compound; space group; case; functional; result
Si7C; Pmm2; -0.8% uniaxial strain along [100]; LAK; theoretical minimum direct band gap 0.174 eV
RbCsGeCl4; No. 107; -1% uniaxial strain parallel to [110]; LDA; volume 30.0 A^3/atom
SrAu2In; R-3m; -; PBEsol; volume 24.5 A^3/atom
AuPd5Ta4; No. 65; -; HSE06; formation enthalpy -0.33 eV per atom